First-principles data

CdSn3Zn2O6 (P4mm, no. 99) by r2SCAN+rVV10 => heat of formation -1.2 eV/atom
paraelectric LN by r2SCAN (remark: doubtful: it includes the strain energy of another functional's geometry) => heat of formation -2.7 eV/atom [experiment: LiNbO3 (hexagonal, R3c): formation enthalpy = -1365.2 kJ/mol (298 K)]
Fe6PtPd (P4/mmm, no. 123) by PBEsol => heat of formation 0.0 eV/atom
Mn3Ru3AsP2 (P-6, no. 174) by PBEsol => heat of formation -0.4 eV/atom